## Cs2CoS2F (space group P-3m1), +2.25% uniaxial strain along [0001], other dimensions held
WC results
theoretical minimum direct energy gap: 0.901 eV

## cubic Cs₃TeO₄Cl (space group P4̄3m)
DD-r²SCANH results
theoretical minimum direct energy gap: 7.229 eV

## trigonal Ga₂Al₂P₃As (space group P3m1)
r²SCANh results
theoretical minimum direct energy gap: 2.148 eV

## tetragonal BVO₄ (space group I4̄)
HSEsol results
theoretical minimum direct energy gap: 4.683 eV

## orthorhombic zirconium molybdate (ZrMo₂O₈) (space group Pmn2₁), under biaxial strain of +0.8% in the (001) plane
B1WC results
theoretical minimum direct energy gap: 4.719 eV

## CaB2GeO6 (space group R-3)
B3LYP results
theoretical minimum direct energy gap: 6.934 eV
VRH shear modulus G: 73.05 GPa
E_VRH: 185.4 GPa
elastic modulus C11: 326.4 GPa
elastic modulus C12: 92.51 GPa
elastic modulus C13: 70.52 GPa

## trigonal Mg₃Cd₂HgTe₆ (space group P3m1)
WC results
theoretical minimum direct energy gap: 0.575 eV

## Zn6TiO8 (space group Fm-3m), -0.75% uniaxial strain along [111]
WC results
theoretical minimum direct energy gap: 1.619 eV

## Sr2AlNbO6 (space group I4/m), -2.4% uniaxial strain along [110]
HSE06 results
theoretical minimum direct energy gap: 4.575 eV

## Cd2MgSTe2 (space group I-4m2)
PBEsol0 results
theoretical minimum direct energy gap: 2.528 eV

## tetragonal CdIn₂GeN₄ (space group I4̄2m)
WC results
remark: doubtful: the gap is so narrow that the bands may be crossed or inverted
theoretical minimum direct energy gap: 0.084 eV

## YAP (yttrium orthoaluminate), under biaxial strain of -1.6% in the (001) plane
HISS results
theoretical minimum direct energy gap: 8.106 eV